First-principles data

BiSbTe3, sheet | rSCAN | hole effective mass (harmonic mean over directions) 0.245 mₑ
GaBNAs in P-6m2 | PBE+D3(BJ) | hole effective mass (harmonic mean over directions) 0.174 mₑ
SnGeSb4S8 in C2/m | rVV10 | hole effective mass (harmonic mean over directions) 0.337 mₑ
h-boron nitride in P6_3/mmc, -1.6% strain applied along the [1-100] axis | r2SCAN (remark: doubtful) | hole effective mass (harmonic mean over directions) 1.232 mₑ
PbSnSSe in Amm2, +1.6% strain along the [100] axis, no transverse cell relaxation | r2SCAN+rVV10 | hole effective mass (harmonic mean over directions) 0.173 mₑ
Sr2CaTeO6 in C2/m | PBE (remark: doubtful) | hole effective mass (harmonic mean over directions) 2.091 mₑ
KLaHf2O6 in P4/mmm | PBE (remark: doubtful) | hole effective mass (harmonic mean over directions) 1.665 mₑ
ruthenium tetraoxide in C2/c, -0.75% equibiaxial strain in (100) | rev-vdW-DF2 (remark: doubtful) | hole effective mass (harmonic mean over directions) 4.528 mₑ